Computed values

Q: What does r2SCAN give for Li4SrN2 (I41/amd, no. 141)?
A: The modulus of rigidity (G) is 30 GPa and the E is 78 GPa.

Q: What does r2SCAN give for Mn3Pt7 (C2/m, no. 12)?
A: The site magnetic moment (max.) is 4.11 Bohr magnetons, the saturation magnetic polarisation Js is 0.00 T, the absolute spin polarisation at the Fermi level is 0.00 % and the E(lowest non-FM order) − E(FM) is -68 meV per magnetic atom.

Task: estimate the r2SCAN result for a (110)-oriented surface of ZnZr8N4 (I4/m, no. 87).
Answer: γ_surf 1.85 J m⁻²

Q: What does HSE06 give for Sr2BiV3O11 (P-1, no. 2)?
A: The calculated Eg^dir is 4.08 eV.

Q: What does r²SCANh give for Mg15CrS16 (I4/mmm, no. 139)?
A: The heat of formation is -1.66 eV atom⁻¹.

Q: What does a search for surface states (r²SCAN) give for pyrochlore Ca2Ta2O7 (remark: a learned potential puts a cut that couldn't be used 0.16 J/m² lower)?
A: The calculated energy depth to which empty surface states extend into the bandgap is 0.16 eV, the calculated band gap narrowing due to occupied surface states is 0.38 eV and the calculated part of the energy gap Eg taken up by surface states is 0.54 eV.

Q: What does r2SCAN give for SrNi3 (R-3m, no. 166) (remark: the magnetic order is undecided)?
A: The site magnetic moment (max.) is 0.55 Bohr magnetons, the saturation magnetic polarisation Js is 0.20 T, the absolute spin polarisation at the Fermi level is 58 % and the E(lowest non-FM order) − E(FM) is 1 meV per magnetic atom.

Task: estimate the r²SCAN+rVV10 result for CuGeAsSe (Pca21, no. 29).
Answer: heat of formation -0.17 eV atom⁻¹

Task: estimate the a fit to the RPA's screening (on r²SCAN's bands) result for CaBiO3 (R3).
Answer: inverse range of the dielectric screening 1.35 Å⁻¹

Task: estimate the r2SCAN result for CaRhIn2 (Pnma, no. 62).
Answer: heat of formation -0.63 eV atom⁻¹

Task: estimate the r²SCANh result for B16SbAs8P7 (I-4, no. 82).
Answer: calculated E_gap 1.69 eV

Task: estimate the HSE06 result for Ag16Al7B8AsO32 (I-4).
Answer: density 6.03 g/cc and decomposition energy ΔEd (compound minus competing phases) 136 meV per atom